Simulation summary

formula & method & remark & dissociation energy at 0 K [eV] \\
\hline
the gas-phase dissociation CoBr2⁺ → CoBr + Br⁺ & ωB97M-V//ωB97X-D3(BJ) & not checked against measurements; a ground state's spin is unsure & 4.70 \\
I⁺ elimination from PH$_2$I⁺ in vacuum to yield PH$_2$ & ωB97M-V//ωB97X-D3(BJ) & not checked against measurements & 3.15 \\
gas-phase dissociation GeCl2(OtBu)⁺ → GeCl(OtBu) + Cl⁺ & ωB97M-V//ωB97X-D3(BJ) & not checked against measurements; the ion is at best metastable & 7.13 \\
gas-phase reaction ZnHBr⁻ → ZnBr⁻ + H & ωB97M-V//ωB97X-D3(BJ) & not checked against measurements & 1.48 \\
gas-phase dissociation BCl2(OiPr)⁺ → BCl(OiPr)⁺ + Cl & ωB97M-V//ωB97X-D3(BJ) & not checked against measurements & 0.99 \\
gas-phase dissociation SnCp(OH)⁺ → Sn(OH) + Cp⁺ & ωB97M-V//ωB97X-D3(BJ) & not checked against measurements & 2.96 \\
the gas-phase dissociation GeMe2(SiH3)⁻ → GeMe(SiH3)⁻ + CH3 & ωB97M-V//ωB97X-D3(BJ) & not checked against measurements & 2.59 \\
fragmentation of gaseous ZnBr⁺ to Zn⁺ and neutral Br & ωB97M-V//ωB97X-D3(BJ) & not checked against measurements & 2.34 \\